Calculated properties

FK3O4 [I4/mmm, #139]
functional: r2SCAN
density of electronic states g(E) within roughly 0.2 eV on either side of the Fermi level: 1.275 states/eV per atom

Ni2SnZr [P63/mmc, #194], in the unit cell of ZrNi2Al
functional: r2SCAN
density of electronic states g(E) within roughly 0.2 eV on either side of the Fermi level: 0.674 states/eV per atom

Co2MnPd [P4mm, #99], 9 GPa
functional: PBEsol+SOC
density of electronic states g(E) within roughly 0.2 eV on either side of the Fermi level: 0.767 states/eV per atom
maximum local spin moment: 3.413 μ_B
largest single-atom μ_orb (magnitude): 0.080 μ_B

CsIn2 [Imma, #74]
functional: r2SCAN+SOC
density of electronic states g(E) within roughly 0.2 eV on either side of the Fermi level: 0.757 states/eV per atom

ScZn2Al3 [P6/mmm]
functional: r2SCAN-L
density of electronic states g(E) within roughly 0.2 eV on either side of the Fermi level: 0.469 states/eV per atom

AuNi2Zn3 [P4/mmm, #123], in the unit cell of Ni2AuCu3
functional: rSCAN
remark: doubtful
density of electronic states g(E) within roughly 0.2 eV on either side of the Fermi level: 0.400 states/eV per atom

hexagonal GeMn3, +2.4% (0001) biaxial strain
functional: HSE06
density of electronic states g(E) within roughly 0.2 eV on either side of the Fermi level: 0.469 states/eV per atom
degree of spin polarisation around E_F: -56.64 %
maximum local spin moment: 4.288 μ_B
ΔE vs. the undeformed cell: 8.455 meV/atom
average in-plane normal stress (+ tensile, − compressive): 3.296 GPa
experiment: unstrained GeMn3 (D0_19, P63/mmc): ordered moment = 2.4 μB (for Mn, 77 K, composition Mn3.4Ge)

Br3OW [C2/m, #12], -2% strain applied along the [100] axis
functional: vdW-DF-cx
density of electronic states g(E) within roughly 0.2 eV on either side of the Fermi level: 0.965 states/eV per atom
ΔE vs. the undeformed cell: 0.775 meV/atom
tension-positive uniaxial stress: -0.591 GPa

Au3Zn [I4/mmm, #139]
functional: LDA (VWN)
density of electronic states g(E) within roughly 0.2 eV on either side of the Fermi level: 0.314 states/eV per atom
mean carrier speed at the Fermi energy: 11.14 10⁵ m/s

Pd4Ti [I4/m, #87], in the unit cell of CrPd4
functional: PBEsol+SOC
density of electronic states g(E) within roughly 0.2 eV on either side of the Fermi level: 1.022 states/eV per atom

V4W [R-3m]
functional: AM05
density of electronic states g(E) within roughly 0.2 eV on either side of the Fermi level: 1.423 states/eV per atom

CoNiS2 [R-3m, #166]
functional: PBEsol+SOC
density of electronic states g(E) within roughly 0.2 eV on either side of the Fermi level: 0.842 states/eV per atom
maximum local spin moment: 0.583 μ_B
largest single-atom μ_orb (magnitude): 0.122 μ_B

Al2Ni [P21/m, #11]
functional: PBEsol
density of electronic states g(E) within roughly 0.2 eV on either side of the Fermi level: 0.461 states/eV per atom
ħω_p (directional average): 4.788 eV
directionally averaged resistivity–mean free path product: 11.87 10⁻¹⁶ Ω m²

AsInRu [P-62m, #189]
functional: N12-SX
density of electronic states g(E) within roughly 0.2 eV on either side of the Fermi level: 0.371 states/eV per atom

CaPRh [P63/mmc, #194]
functional: WC
density of electronic states g(E) within roughly 0.2 eV on either side of the Fermi level: 0.655 states/eV per atom

CaLuMgO6W [Cm, #8]
functional: r2SCAN
density of electronic states g(E) within roughly 0.2 eV on either side of the Fermi level: 0.445 states/eV per atom

HfS2Te2Zr [Cm, #8]
functional: rVV10
density of electronic states g(E) within roughly 0.2 eV on either side of the Fermi level: 0.127 states/eV per atom

Cu5Rh [Cmmm, #65]
functional: LDA
density of electronic states g(E) within roughly 0.2 eV on either side of the Fermi level: 0.473 states/eV per atom

PdScSn [F-43m, #216]
functional: r2SCAN+rVV10
density of electronic states g(E) within roughly 0.2 eV on either side of the Fermi level: 0.852 states/eV per atom
mean carrier speed at the Fermi energy: 3.756 10⁵ m/s
ħω_p (directional average): 4.349 eV
directionally averaged resistivity–mean free path product: 11.73 10⁻¹⁶ Ω m²

Zr4CdGa [I422], -1% uniaxial strain along [110]
functional: r2SCAN+SOC
density of electronic states g(E) within roughly 0.2 eV on either side of the Fermi level: 1.072 states/eV per atom
ΔE vs. the undeformed cell: 0.686 meV/atom
tension-positive uniaxial stress: -0.844 GPa

AuMgPdZn [F-43m, #216]
functional: rSCAN
density of electronic states g(E) within roughly 0.2 eV on either side of the Fermi level: 0.301 states/eV per atom
mean carrier speed at the Fermi energy: 11.62 10⁵ m/s

HfZn2Zr [P4/mmm, #123]
functional: HSE06
density of electronic states g(E) within roughly 0.2 eV on either side of the Fermi level: 0.202 states/eV per atom
mean carrier speed at the Fermi energy: 3.985 10⁵ m/s
polycrystalline shear modulus in the Voigt-Reuss-Hill approximation: 58.67 GPa
Hill-averaged Young's modulus: 150.4 GPa
ν_H: 0.281
longitudinal sound velocity v_l (polycrystalline): 4.600 km/s

YSc5Al4 [P4/mmm]
functional: PBEsol+SOC
remark: doubtful: the average over energy may be far from the value at the Fermi level itself, and can even change the other way
density of electronic states g(E) within roughly 0.2 eV on either side of the Fermi level: 0.740 states/eV per atom

NbGa3 [I4/mmm], +1.6% uniaxial strain along [001]
functional: HSEsol
density of electronic states g(E) within roughly 0.2 eV on either side of the Fermi level: 0.101 states/eV per atom
ΔE vs. the undeformed cell: 3.427 meV/atom
tension-positive uniaxial stress: 4.429 GPa

Cd4S3Se2Sn [Imm2, #44], in the unit cell of Pb4SnS3Se2
functional: PBEsol
density of electronic states g(E) within roughly 0.2 eV on either side of the Fermi level: 0.077 states/eV per atom

BaZnSnSi2 [I-4m2]
functional: rev-vdW-DF2
density of electronic states g(E) within roughly 0.2 eV on either side of the Fermi level: 0.406 states/eV per atom

Zr6PtSi2 [P-62m]
functional: PBEsol
density of electronic states g(E) within roughly 0.2 eV on either side of the Fermi level: 0.997 states/eV per atom
polycrystalline shear modulus in the Voigt-Reuss-Hill approximation: 61.29 GPa
Hill-averaged Young's modulus: 159.8 GPa
elastic constant C11: 220.2 GPa
elastic constant C12: 90.77 GPa
elastic constant C13: 106.0 GPa

AgAu5 [P-62m, #189], applied [0001]–[11-20] shear of +2.25%
functional: WC
density of electronic states g(E) within roughly 0.2 eV on either side of the Fermi level: 0.295 states/eV per atom

α-Ti, +0.5% (10-10) biaxial strain
functional: HSE03
density of electronic states g(E) within roughly 0.2 eV on either side of the Fermi level: 0.651 states/eV per atom
mean carrier speed at the Fermi energy: 3.817 10⁵ m/s

beta-Sn [I41/amd]
functional: r2SCAN
density of electronic states g(E) within roughly 0.2 eV on either side of the Fermi level: 0.438 states/eV per atom
mean carrier speed at the Fermi energy: 13.31 10⁵ m/s
ħω_p (directional average): 9.049 eV
ω_p (basal plane): 9.312 eV
unscreened plasma frequency along c: 8.497 eV
directionally averaged resistivity–mean free path product: 8.684 10⁻¹⁶ Ω m²

Mo2Al [I4/mcm]
functional: HSE06
density of electronic states g(E) within roughly 0.2 eV on either side of the Fermi level: 0.504 states/eV per atom
polycrystalline shear modulus in the Voigt-Reuss-Hill approximation: 103.1 GPa
Hill-averaged Young's modulus: 267.2 GPa
elastic constant C11: 333.2 GPa
elastic constant C12: 201.5 GPa
elastic constant C13: 132.1 GPa

Mo2NbTa [P4/mmm, #123]
functional: rSCAN
density of electronic states g(E) within roughly 0.2 eV on either side of the Fermi level: 0.592 states/eV per atom
mean carrier speed at the Fermi energy: 7.425 10⁵ m/s